DFT results

Within r²SCAN, BaNiP₂ in Pmma is found to have a shear modulus of 21 GPa and a modulus of elasticity of 55 GPa. Within HSE06, ordered In₀.₇₅Ga₀.₂₅N in Cm is found to have an average volume per atom of 14 Å^3/atom. RbMn₈As₄Te₂ in I4/mmm was studied in r²SCAN, where its incompressibility equals 23 GPa. Li₃Pd₂H₇ in I4/mmm was studied in r²SCAN, where its mass per unit volume equals 4.02 g/cm^3, its signed distance to the hull of all other phases (positive above) equals 41 meV per atom, its E_coh per atom equals 2.74 eV per atom and its density of states at the Fermi energy equals 0.10 per eV per atom. AgHg₂AlTe₄ in I-42m was studied in G0W0 with spin-orbit coupling, where its calculated energy gap equals 0.8 eV. ordered Ba₀.₅Ca₀.₅Ag₂ in P6/mmm was studied in r²SCAN, where its root-mean-square Fermi speed ⟨v_F²⟩^(1/2) equals 7.51 10⁵ m/s, its intraband plasma frequency for a-axis polarisation equals 4.64 eV, its plasma energy along the b direction equals 4.64 eV and its Drude plasma frequency for E ∥ c equals 3.05 eV. Hf₂N₂Cl in P-3m1 was studied in r²SCAN, where its incompressibility equals 117 GPa. ZnPtO₂ in P4₂/mmc was studied in HSE06, where its calculated energy gap equals 1.8 eV. Within Boltzmann transport at a constant relaxation time (r²SCAN's bands fitted to HSE06's, with spin-orbit coupling), CuScOSe in P4/nmm (temperature: 600, bands: hse06, doping: 21) is found to have a CRTA Seebeck coefficient α at an n-type doping level of 10²¹ cm⁻³ and 600 K of -162 μV/K, an inertial (conductivity) effective mass at 10²¹ electrons/cm³ and 600 K of 1.31 m_e, a Fermi surface complexity factor at an electron concentration of 10²¹ cm⁻³ and 600 K of 4.2, an n-type PF_max (600 K, τ = 10 fs) of 56.4 μW/(cm K²), a maximum n-type power factor along the best axis at 600 K (τ = 10 fs) of 70.9 μW/(cm K²) and an n-type PF_best/PF_worst at 600 K and the optimal doping for the best axis of 1.5. ordered Mg₀.₅Zn₀.₅S in P-4m2 was studied in HSE06, where its calculated Eg (direct) equals 3.76 eV, its mass per unit volume equals 2.99 g/cm^3 and its signed distance to the hull of all other phases (positive above) equals 18 meV per atom. YBeSi in P6₃/mmc was studied in PBEsol, where its calculated energy gap equals 0.0 eV. Within r²SCAN, LiCu₂Mn₅Te₈ in P-4m2 is found to have a maximum local magnetic moment of 4.32 Bohr magnetons, a spontaneous magnetization of 0.55 T, an absolute spin polarisation at the Fermi level of 100 % and an energy of the lowest non-ferromagnetic order relative to the ferromagnetic state of 28 meV per magnetic atom.